Computed values

harmonic transition-state theory on RPBE//rev-vdW-DF2 run on H-transfer step from adsorbed SiHF3 to the Mo(111) surface, SiHF3* → SiF3* + H* (remark: it probably has a faster way to split; no saddle was found on the path; the reactant is unbound in this method, so this means little) finished: log10 of the forward rate constant in s⁻¹ (200 °C) = 13.0, log10 of the forward rate constant in s⁻¹ (300 °C) = 13.1, log10 of the forward rate constant in s⁻¹ (400 °C) = 13.1
harmonic transition-state theory on optB88-vdW//rev-vdW-DF2 run on the reaction CH3CH(CH3)OH* → CH3CH(CH3)O* + H* on Rh(111) precovered with 9.9 CO per nm², 1.01 nm² cell (remark: the same calculation in rev-vdW-DF2 missed its lab check on clean surfaces' barriers; may be too fast, as any rise to the separated fragments isn't counted) finished: log10 of the forward rate constant in s⁻¹ (200 °C) = -1.3, log10 of the forward rate constant in s⁻¹ (300 °C) = 1.2, log10 of the forward rate constant in s⁻¹ (400 °C) = 2.9, log10 of the reaction probability per collision from the gas (300 °C, if the layer doesn't block it) = -9.5
harmonic transition-state theory on optB88-vdW//rev-vdW-DF2 run on the reaction RuO(tmm)* → Ru(tmm)* + O* on Ru(10-15), tmm: trimethylenemethane (remark: the same calculation in rev-vdW-DF2 missed its lab check on barriers) finished: log10 of the forward rate constant in s⁻¹ (200 °C) = 5.8, log10 of the forward rate constant in s⁻¹ (300 °C) = 7.0, log10 of the forward rate constant in s⁻¹ (400 °C) = 7.9, log10 of the backward rate constant in s⁻¹ (300 °C, per site at unit coverages) = 5.6
harmonic transition-state theory on RPBE//rev-vdW-DF2 run on dissociation step *SiCl2CH3 → *CH3 + *SiCl2 on the (111) facet of Ir finished: log10 of the forward rate constant in s⁻¹ (200 °C) = 4.1, log10 of the forward rate constant in s⁻¹ (300 °C) = 5.5, log10 of the forward rate constant in s⁻¹ (400 °C) = 6.5, log10 of the backward rate constant in s⁻¹ (300 °C, per site at unit coverages) = 3.9